First-principles data

a K$_{2}$HOBr(100) slab [P2$_{1}$/m] (thickness t = 19.0 Å) was studied in LAK, where its electron affinity equals 0.9 eV.
a tetragonal sodium tetrathioantimonate(100) slab [P$\bar{4}$2$_{1}$c] (thickness t = 10.6 Å) was studied in TM, where its electron affinity equals 3.8 eV.
Within vdW-DF2, a sheet of InSiTe$_{3}$ [P$\bar{3}$1m] (layer count 1) is found to have an electron affinity of 5.1 eV.
Within DFT-PBEsol, a neutral F vacancy in a sheet of ZrP2O6F2 (33-atom cell) (remark: doubtful) is found to have an electron affinity of 4.8 eV.
a PbTe$_{2}$(001) slab [Pa$\bar{3}$] (thickness t = 7.6 Å) was studied in HSEsol, where its electron affinity equals 3.4 eV.
Within DFT-PBEsol, a Ba$_{2}$HfO$_{4}$(001) slab [I4/mmm] (thickness t = 13.3 Å) (remark: doubtful: the cell, or its vacuum, may be too small for this result) is found to have an electron affinity of 0.9 eV.
Within vdW-DF2, a sheet of ordered InGaS$_{1.5}$Te$_{1.5}$ (remark: doubtful) is found to have an electron affinity of 4.8 eV.
The (101) surface of Cs2RuO2Cl4 [I4/mmm] (11.6 Å film) was studied in DFT-PBEsol, where its electron affinity equals 4.6 eV.